We ran LAK + defect scattering theory on the C–vacancy complex (C_i–V_Ti) in Al2Ti (Cmmm) (a < b setting) (remark: not checked against measurements) and found that its direction-averaged residual resistivity per atomic percent in the dilute limit is 49.8 μΩ cm per at.%.
We ran PBEsol + defect scattering theory on the C–vacancy complex (C_i–V_Al) in Al6Re (Cmcm) (Al(8g) vacancy) (remark: not checked against measurements; only the initial slope, as a whole at.% may add far less) and found that its direction-averaged residual resistivity per atomic percent in the dilute limit is 83.9 μΩ cm per at.%.
We ran PBEsol + defect scattering theory on N at a vacancy of Pt near Pt on Al's site in Pt2Al3 (P-3m1) (replacing a single Al atom at Wyckoff position 2d) (remark: not checked against measurements) and found that its direction-averaged residual resistivity per atomic percent in the dilute limit is 52.7 μΩ cm per at.%.
When the rearranged defect that started as N on the Nb site in Nb3Al (Pm-3n) is calculated with LAK + defect scattering theory (remark: not checked against measurements; the lattice has imaginary phonons in one or more functionals; may not be converged with the cell's size; a host atom left its site as it relaxed; may depend on the cell's size), the specific residual resistivity (dilute limit) is 64.8 μΩ cm per at.%.
We ran PBEsol + defect scattering theory on the C–vacancy complex (C_i–V_Al) in Al3Zr (I4/mmm) (vacancy on the 4d Al site, in a hole beside the vacant site, D023 structure) (remark: not checked against measurements) and found that its direction-averaged residual resistivity per atomic percent in the dilute limit is 25.3 μΩ cm per at.%.